1. amorphous Al$_3$O$_3$N with one added Co atom, charge -1 e, most stable site in each amorphous cell, cell-averaged: r²SCAN (remark: a learned potential made the glass) QTAIM charge of Co -0.48 e, net spin moment 2 μB
2. ruthenium monosilicide (space group Pm$\bar{3}$m), Co$_{\mathrm{i}}$: r²SCAN (remark: a structure wasn't relaxed in its final electronic state) q$_{Bader}$(Co) -0.95 e, magnetic moment on the Co atom 0 μB, defect relaxation volume 20.0 Å³, shortest cobalt-silicon distance 2.03 Å, shortest cobalt-ruthenium distance 2.08 Å
3. amorphous Na$_2$Si$_2$O$_5$ with one added Co atom, charge: +2, configurational average over supercells: r²SCAN (remark: a learned potential made the glass) Bader charge of Co at the migration saddle point 1.33 e, total magnetic moment at the transition state of migration 3 μB, closest-atom distance from Co in the transition-state configuration for migration 1.95 Å, E$_{strain}$(TS) of the amorphous host, migration 4.38 eV